Computed values

| formula | system | functional | remark | result |
|---|---|---|---|---|
| V_O near the a-SiO2/a-InGaZnO4 interface, model 2 | a-InGaZnO4 side of interface 1, d = 1.2 Å | HSE | one site in one model; one charge is only metastable; the defect moves or rebonds away from this site; a nearby site is lower; a lower structure may be missing; this method missed its lab check | transition level above valence band of amorphous InGaZnO4 (+2/+1) 3.63 eV |
| oxygen vacancy (V_O) close to the interface between amorphous Al2O3 and amorphous InGaZnO4 | a-Al2O3 side of interface 2, d = 0.4 Å | TASK | one site in one model; one charge is only metastable; includes a wider rearrangement of the stack; an unsure charge correction; a lower structure may be missing; the same calculation in HSE06 missed its lab check | transition level above valence band of amorphous InGaZnO4 (+2/+1) 3.34 eV; transition level above valence band of amorphous InGaZnO4 (+2/0) 2.58 eV |